V_Ga + 3H complex near the amorphous Al2O3/amorphous InGa3Zn2O8 interface, in the amorphous InGa3Zn2O8, 2.2 Å away from interface 1 by HSE06 hybrid DFT (remark: one site in one model; a metastable level; the glass itself may hold the carrier; includes a wider rearrangement of the stack; this method missed its lab check) -> +1/0 CTL referenced to the VBM of amorphous InGa3Zn2O8 0.55 eV
V_O plus 2 N replacing 2 neighboring O, near the a-HfO2/a-InGa3Zn2O8 heterointerface, in the amorphous HfO2, 0.2 Å away from interface 1 by HISS (remark: one site in one model; a metastable level in HSE06; the same calculation in HSE06 missed its lab check) -> +1/0 CTL referenced to the VBM of amorphous InGa3Zn2O8 2.54 eV